DFT results

formula  symmetry  case  theory  remark  result  lab value
monoclinic NiN₆H₁₂O₄  C2/m  +1.2% uniaxial strain along [010]  r2SCAN+rVV10  -  largest local spin magnetic moment μ_spin 1.572 μ_B; strain energy 0.004 meV atom⁻¹; uniaxial stress (tension positive) 0.405 GPa  -
trigonal InGaPSb  P3m1  at 1.5 GPa  PBEsol  without LO-TO splitting  maximum zone-center phonon frequency (no LO-TO splitting) 340 cm-1  -
GeO2  Fm-3m  -  PBEsol  -  enthalpy of formation -1.11 eV atom⁻¹  GeO2 (phase not stated): formation enthalpy -580 kJ/mol (298 K)
ZrRh  Pm-3m  -  PBEsol  -  DOS near E_F (about ±0.2 eV) 0.932 states/eV per atom; average Fermi velocity 5.601 10⁵ m/s  -
CsCl-type nickel monoaluminide  -  -1.5% biaxial strain in the (001) plane  PBEsol  doubtful  strain energy 1.905 meV atom⁻¹  -
orthorhombic Zn₃CTe  Pmmm  -  MACE-MPA-0 (machine-learned potential)  -  VRH shear modulus G 21.63 GPa; aggregate Young's modulus Y (VRH) 57.69 GPa  -
Pd2PtCo3O6  C2/m  -0.75% biaxial strain in the (010) plane  PBEsol  -  cell length a 11.80 Å; unit-cell parameter b 2.828 Å; lattice parameter c 8.711 Å; density ρ 9.417 g/cm³; ⟨d_NN⟩ 1.900 Å; distance from cobalt to the closest atom in its first coordination shell 1.873 Å  -
SnSrHf2O6  P4/mmm  -  MACE-MPA-0 (machine-learned potential)  -  VRH shear modulus G 74.96 GPa; aggregate Young's modulus Y (VRH) 195.6 GPa; second-order elastic constant C11 324.3 GPa; second-order elastic constant C12 89.64 GPa; second-order elastic constant C13 87.66 GPa; second-order elastic constant C33 325.4 GPa  -
orthorhombic InB₃N₄  Imm2  -  r2SCAN+D3(BJ)  doubtful: the gap is so narrow that the bands may be inverted  m_e* 0.63 m_e  -
trigonal AuCrSe₂  P3̄m1  -  PBE  -  DOS near E_F (about ±0.2 eV) 0.247 states/eV per atom; average Fermi velocity 3.862 10⁵ m/s; spin polarization around the Fermi energy 40.22 %; largest local spin magnetic moment μ_spin 3.120 μ_B  -
monoclinic Ti₂PtNiSi₂  P2₁/m  -  PBEsol  -  enthalpy of formation -0.99 eV atom⁻¹  -
tetragonal CrMoO₆  P4/n  -  PBEsol  -  enthalpy of formation -1.75 eV atom⁻¹  -